DFT results

DFT-PBEsol predicts that the (010) surface of Ba3MgGe2 (space group Ibam) (7.7 Å film) (remark: doubtful) has a workfunction of 1.8 eV.
DFT-HSE06 predicts that a neutral Ge vacancy defect (site 1 of 8) in ordered Sn0.375Si0.125Ge0.5 (space group Cm) (48-atom cell) (remark: doubtful: a label or description may not fit the structure that was computed) has a density of states N(E) averaged over approximately E_F ± 0.4 eV of 0.131 states/eV per atom.
DFT-PBEsol gives a neutral Mg-on-In antisite (3-fold site) in Mg2La3In4 (space group C2/m) (36-atom cell, from the pure elements) a defect formation energy of 0.9 eV.
PET-OMAD-S (machine-learned potential) predicts that Mg6Pd2Zn (space group P-3m1) has an E_form of -0.3 eV/atom.
DFT-PBEsol predicts that Ta5Pd (space group P4/mmm) has a density of states N(E) averaged over approximately E_F ± 0.2 eV of 0.965 states/eV per atom.
DFT-PBEsol gives the (101) facet of Hf5NbFe4 (space group P4/mmm) (12.2 Å film) (remark: doubtful) a density of states N(E) averaged over approximately E_F ± 0.2 eV of 0.856 states/eV per atom.
HISS gives the (110) facet of Pb3Sn2SeTe4 (space group I4/mmm) (12.6 Å film) (remark: doubtful: it includes the strain energy of another functional's geometry) a surface energy per unit area of 0.1 J/m².
WC predicts that the (110) facet of Nb3Ag2 (space group I4/mmm) (4.7 Å film) has a workfunction of 4.3 eV.
DFT-PBEsol predicts that the (10-10) facet of Ta2C (ditantalum carbide) (space group P-31m) (12.4 Å film) has a surface energy per unit area of 3.7 J/m².
DFT-PBEsol gives the (10-10) facet of HfRhAs (space group P-62m) (11.4 Å film) a workfunction of 3.7 eV.
HISS gives a 2D slab of SnZnSSe (remark: doubtful) an ionization potential (IP) of 6.5 eV.
DFT-PBEsol gives Gd2CoAl4Ge2 (space group I4/mmm) a V/N of 18 Å³ per atom.